Compound; Space group; Case; Theory; Density of states at the Fermi level [states/(eV atom)]
Pt2Al3 intermetallic; P-3m1; freestanding 0.81-nm-diameter nanowire oriented along the [0001] direction, 17-atom Al10Pt7 repeat unit; PBEsol on rescaled r2SCAN geometries; 0.497
Mo; Im-3m; randomly distributed substitutional Zn on Mo sites, concentration of 3.0 per 100 host sites; DFT (PBEsol); 0.56